[DFT-r2SCAN] tetragonal MnAu5Zn4 (P4/mmm): net magnetization = 0.43 μB per atom
[r²SCAN+U] monoclinic MnOF (C2): net magnetization = 1.33 μB per atom
[r²SCAN+U] monoclinic Ni2Rh3O8 (C2/m): net magnetization = 0.00 μB per atom
[r²SCAN+U] monoclinic MnNbVO6 (Cm): net magnetization = 0.00 μB per atom